{"formula": "Zn5SSe2Te2", "sg": "R3m", "xc": "GGA-PBEsol", "me* [m_0]": 0.09}
{"formula": "BaPbTe2", "sg": "R3m, No. 160", "xc": "GLLB-SC", "me* [m_0]": 0.26}
{"formula": "AsBrSe", "sg": "R3m, No. 160", "xc": "SOGGA", "me* [m_0]": 0.34}
{"formula": "Hf4SSe7", "sg": "P3m1", "xc": "r2SCAN+D3(BJ)", "me* [m_0]": 0.50}